CmPd3 [#221]
functional: r²SCAN
reflectance dip wavelength: 630 nm
R_min at the reflectivity dip: 35 %

BaLaAu2 [P4/mmm]
functional: r²SCAN
reflectance dip wavelength: 420 nm
R_min at the reflectivity dip: 21 %

GaZn5 [#189]
functional: r²SCAN
reflectance dip wavelength: 670 nm
R_min at the reflectivity dip: 72 %

Ni3PtGa4 [R3]
functional: r²SCAN
reflectance dip wavelength: 700 nm
R_min at the reflectivity dip: 50 %

Sr2FeRhO6 [Fm-3m]
functional: r²SCAN+U
reflectance dip wavelength: 490 nm
R_min at the reflectivity dip: 15 %

AuScGe [#189]
functional: r²SCAN
reflectance dip wavelength: 650 nm
R_min at the reflectivity dip: 49 %

Pt2Ca3Ge3 [#63]
functional: r²SCAN
reflectance dip wavelength: 690 nm
R_min at the reflectivity dip: 38 %

Al4AuPdBa2 [#38]
functional: r²SCAN
reflectance dip wavelength: 410 nm
R_min at the reflectivity dip: 38 %

Ru2Sr2O7 [#227]
functional: r²SCAN
reflectance dip wavelength: 400 nm
R_min at the reflectivity dip: 26 %

Ga5PtSc [#123]
functional: r²SCAN
reflectance dip wavelength: 700 nm
R_min at the reflectivity dip: 56 %

AlPd3La2Ge4 [#115]
functional: r²SCAN
reflectance dip wavelength: 630 nm
R_min at the reflectivity dip: 46 %

ZrPd2Sb [#194]
functional: r²SCAN
reflectance dip wavelength: 510 nm
R_min at the reflectivity dip: 43 %

PdMnSc2C [#123]
functional: r²SCAN
reflectance dip wavelength: 480 nm
R_min at the reflectivity dip: 37 %

Sc3Rh2Au [P4/mmm]
functional: r²SCAN
reflectance dip wavelength: 430 nm
R_min at the reflectivity dip: 28 %

Rh2Mg4Ca [#136]
functional: r²SCAN
reflectance dip wavelength: 420 nm
R_min at the reflectivity dip: 56 %

Sc2Pd6B [P4/mmm]
functional: r²SCAN
reflectance dip wavelength: 390 nm
R_min at the reflectivity dip: 43 %

Ag2Cs2Cl5 [#123]
functional: r²SCAN+rVV10
reflectance dip wavelength: 480 nm
R_min at the reflectivity dip: 4 %

Sc2InSi [Amm2]
functional: r²SCAN
reflectance dip wavelength: 740 nm
R_min at the reflectivity dip: 42 %

Au6LaSr2 [#191]
functional: r²SCAN
reflectance dip wavelength: 420 nm
R_min at the reflectivity dip: 29 %

Mo3V13 [#38]
functional: r²SCAN
reflectance dip wavelength: 430 nm
R_min at the reflectivity dip: 53 %

PtYCa2Sr [#123]
functional: r²SCAN
reflectance dip wavelength: 670 nm
R_min at the reflectivity dip: 56 %

IrNi [#166]
functional: r²SCAN
reflectance dip wavelength: 500 nm
R_min at the reflectivity dip: 68 %

Pd3MgSr2As4 [#115]
functional: r²SCAN
reflectance dip wavelength: 500 nm
R_min at the reflectivity dip: 23 %

V2MnRu [Fm-3m]
functional: r²SCAN
reflectance dip wavelength: 410 nm
R_min at the reflectivity dip: 51 %